Computed values

formula & space group & functional & volume [Å³ per atom] \\
\hline
Sc4FeSe & Pnma & r2SCAN & 20.4 \\